a-SiO₂ with 4.1 surface OH sites per nm², etch step (*O)3Si(OH) + H3PO4(g) → (*O)2Si(OH)(OPO(OH)2) + *OH (H3PO4 breaking the Si-O back bond), initial d(Si-O) = 1.59, 1.62, 1.64, 1.65 Å at the reacting Si, 1.65 Å bond broken, cell area 1.45 nm² | HSE06-D3(BJ)//r2SCAN+rVV10 with a CCSD(T) cluster correction (remark: r2SCAN+rVV10 missed its lab check on barriers; a higher saddle may lie on the way; one patch of a glass that a learned potential made; one site of one small amorphous model; the surface is metastable, as it has a lower form) | activation barrier relative to the adsorbed reactants: 1.18 eV | energy of the transition state with respect to the infinitely separated reactants: -0.25 eV | reverse activation energy: 1.06 eV
hydrogen-covered silicon (001) 2×1 surface, reaction Si2H6(g) + H* → Si2H5* + H2(g) (exchange with a surface group; the molecule's Si atom gives one of its own H atoms to the leaving group, and takes the surface's) at a surface Si atom, cell cross-section 2.36 nm² parallel to the surface | HSE06-D3(BJ)//r2SCAN+rVV10 (remark: not checked against measurements) | activation barrier relative to the adsorbed state: 2.25 eV | ETS − E(separated reactants): 1.72 eV | reverse activation energy from the adsorbed products: 2.28 eV | overall energy barrier including desorption (largest rise from any state to a later one): 2.25 eV